DFT results

With SevenNet-l3i5 (machine-learned potential), we obtain for C3 Si1 Ta8 [P-3m1] a formation energy from the elements of -0.4 eV/atom.

Calculations on Cd1 Pd6 Pt3 Tl2 [C2/m] with r2SCAN+rVV10+SOC (remark: doubtful: it includes the strain energy of another functional's geometry) yield a formation energy from the elements of -0.2 eV/atom.

With MS-B86bl, we obtain for Ba3 Se6 Ti2 [I4/mmm] (remark: doubtful: it includes the strain energy of another functional's geometry) a formation energy from the elements of -1.6 eV/atom.

With rev-vdW-DF2, we obtain for Al2 Cu2 Ti1 [I4/mmm] a formation energy from the elements of -0.2 eV/atom.

With PBEsol, we obtain for Ag2 Mg1 Y1 [Fm-3m] a formation energy from the elements of -0.3 eV/atom.

Calculations on Cl4 In1 Na1 [I-4] with PBEsol yield a formation energy from the elements of -1.3 eV/atom.

Calculations on Ti4TaCu3 [P4/mmm] with OFR2 (remark: doubtful: it includes the strain energy of another functional's geometry) yield a formation energy from the elements of 0.0 eV/atom.

Calculations on As1 Hf2 Zr2 [P-3m1] with rMS-RPBEl yield a formation energy from the elements of -0.3 eV/atom.